DFT results

Boltzmann equation in the hybrid HSE06 run on Ca11Fe2N10 (space group Cm) finished: fractional contribution of the wave-like channel to κph at T = 300 K (BTE, HSE06 force constants) = 17.83 %, average phonon linewidth-to-frequency ratio at 300 K from the Boltzmann transport equation with HSE06 = 2.41 %
r2SCAN run on monoclinic Mn3NbHf2 (space group #11) finished: mean atomic volume = 15.5 Å³/atom
r2SCAN run on monoclinic IrGdSr2O6 (space group #12) finished: theoretical density = 7.36 g/cc, formation energy with respect to competing phases = 5 meV atom⁻¹, cohesive energy (E_coh) = 5.73 eV atom⁻¹
HSE06 run on rhombohedral AuK3S2 (space group #167) finished: theoretical bandgap energy = 3.44 eV